orthorhombic PbHfS3 in Pnma; r²SCAN+rVV10; net magnetic moment 0.0 μB/atom
trigonal Ag2TeI6 in P-31m; r²SCAN+D4; net magnetic moment 0.0 μB/atom
tetragonal Li9Nb3Cd2 in P4/mmm; GGA-PBEsol; net magnetic moment 0.0 μB/atom
cubic ZrOsH6 in F-43m; r²SCAN; net magnetic moment 0.0 μB/atom
orthorhombic ScAlSe3 in Ama2; HSE06+D3; net magnetic moment 0.0 μB/atom
tetragonal RaZrS3 in I4/mcm; r²SCAN+rVV10; net magnetic moment 0.0 μB/atom
orthorhombic LiBaGe2 in Pnma; r²SCAN; net magnetic moment 0.0 μB/atom
CsCl-type LiPb; r²SCAN+rVV10; net magnetic moment 0.0 μB/atom
monoclinic (HF)3(NF3) in P2_1; r²SCAN+rVV10; net magnetic moment 0.0 μB/atom
cubic zirconium pyrovanadate in Pa-3; HSE; net magnetic moment 0.0 μB/atom
cubic Sc4NiPt3 in Im-3m; r²SCAN; net magnetic moment 0.0 μB/atom
Ca5P8 in C2/m; r²SCAN+rVV10; net magnetic moment 0.0 μB/atom
orthorhombic SrTl5 in Cmmm; GGA-PBEsol; net magnetic moment 0.0 μB/atom
orthorhombic Pb2MgMoO6 in Pmn2_1; r²SCAN; net magnetic moment 0.0 μB/atom
H5As3O10 in P-1; HSE06+D3; net magnetic moment 0.0 μB/atom
orthorhombic PbZrS3 in Pnma; GGA-PBEsol; net magnetic moment 0.0 μB/atom
cubic Rb2Li6Pd in Fm-3m; r²SCAN; net magnetic moment 0.0 μB/atom
rhombohedral caesium tribromide (CsBr3) in R-3m; r²SCAN; net magnetic moment 0.0 μB/atom
cubic SrIr2 in Fd-3m; r²SCAN; net magnetic moment 0.2 μB/atom
tetragonal Na2CdF4 in I-42d; r²SCAN; net magnetic moment 0.0 μB/atom
trigonal Nb2In7C in P-3m1; r²SCAN; net magnetic moment 0.0 μB/atom
tetragonal InAlSe2 in I4/mcm; r²SCAN+rVV10; net magnetic moment 0.0 μB/atom
monoclinic K3OBr in C2/m; vdW-DF-cx; net magnetic moment 0.0 μB/atom
trigonal CaLa2GeBr4 in P-3m1; r²SCAN+rVV10; net magnetic moment 0.0 μB/atom
Ti2NbGeC2 in P63/mmc; r²SCAN; net magnetic moment 0.0 μB/atom
hexagonal LiSr2AgAs2 in P-6m2; r²SCAN+rVV10; net magnetic moment 0.0 μB/atom
cubic K2RuSnH6 in Fm-3m; HSE; net magnetic moment 0.0 μB/atom
rhombohedral GST225 (Ge2Sb2Te5) in R-3m; r²SCAN+D4; net magnetic moment 0.0 μB/atom
triclinic Y2Zr3O9 in P-1; r²SCAN; net magnetic moment 0.0 μB/atom
rhombohedral LaSb5O12 in R-3m; r²SCAN; net magnetic moment 0.0 μB/atom
triclinic Ag3HgVO4 in P1; r²SCAN; net magnetic moment 0.0 μB/atom
arsenopyrite-type RuSbS; r²SCAN; net magnetic moment 0.0 μB/atom